First-principles data

| Crystal | Symmetry | Functional | Net magnetic moment [μB per atom] |
|---|---|---|---|
| Ac-Pb-Bi compound AcPb2Bi | No. 123 | r²SCAN | 0.0 |
| Ru3Be | P4/nmm | r²SCAN | 0.0 |
| MgNiF4 | Cmmm | r2SCAN+U | 0.0 |
| MgAl2C2 (magnesium aluminum carbide) | No. 194 | r²SCAN | 0.0 |
| RbB2F7 | No. 1 | r2SCAN+rVV10 | 0.0 |
| calcium lanthanum sulphide | No. 122 | r2SCAN+rVV10 | 0.0 |
| BaMg2NiH8 | R-3m | r2SCAN+rVV10 | 0.0 |
| In2Te (indium telluride) | No. 164 | r2SCAN+rVV10 | 0.0 |